First-principles data

- Ag<sub>8</sub>Bi<sub>7</sub>CrF<sub>32</sub> in C2/m: r²SCAN0 average volume per atom 15.0 Å³ per atom
- HfCoSi in Pnma, (101) facet: DFT-r2SCAN (remark: on (101), O next to Hf, H to Co and Hf) dissociative chemisorption energy of H<sub>2</sub>O with fragments on neighbouring sites at the r²SCAN level -2.83 eV
- Li<sub>7</sub>TaO<sub>6</sub> in P1: DFT-r2SCAN formation energy -2.40 eV/atom
- Y<sub>2</sub>HfN<sub>3</sub> in Immm, neutral nitrogen-site vacancy (VN): DFT-r2SCAN energy to create a vacancy of the most electronegative constituent 4.33 eV, ΔM<sub>tot</sub> per vacancy 0.00 μB
- LaSbO4 in P21/c: DFT-HSE06 calculated minimum direct band gap 5.00 eV
- Ti<sub>4</sub>MoC<sub>5</sub> in I4/m: DFT-r2SCAN average volume per atom 10.1 Å³ per atom
- CoAl5 in I4/mcm, (310) surface, no spin: DFT-r2SCAN surface energy γ 1.43 J/m²
- LiCr(PO<sub>4</sub>)F in P-1: r²SCAN+U average volume per atom 10.6 Å³ per atom
- In<sub>2</sub>SbP in I-42d: HSE06 with spin-orbit coupling calculated band-gap energy 0.64 eV
- Cd<sub>2</sub>Pb<sub>2</sub>As<sub>3</sub>N in C2: r²SCAN+rVV10 rigidity modulus 21 GPa, tensile modulus 57 GPa
- BiScTe<sub>3</sub> in R3m: DFT-HSE06 calculated minimum direct band gap 1.44 eV
- monoclinic lithium metavanadate in C2/c, (110) facet: DFT-r2SCAN VBM depth below vacuum 8.63 eV
- Ba<sub>2</sub>Ir<sub>3</sub>O<sub>9</sub> in I23: DFT-r2SCAN largest local moment 0.42 μB, μ<sub>0M</sub> 0.00 T, abs(P(E<sub>F</sub>)) 0.00 %, energetic preference for ferromagnetism over the lowest-lying alternative ordering -9 meV per magnetic atom
- Zr<sub>3</sub>CuO in Cmcm: DFT-r2SCAN bulk elastic modulus 150 GPa
- pyrite-type magnesium ditelluride in Pa-3: r²SCAN+rVV10 volumetric mass density 5.31 g/cm³, energy relative to competing phases -30 meV/atom, cohesive energy (E<sub>coh</sub>) 2.99 eV/atom
- La<sub>4</sub>Au in C2/m: DFT-PBEsol average vacancy-set energy 0.89 eV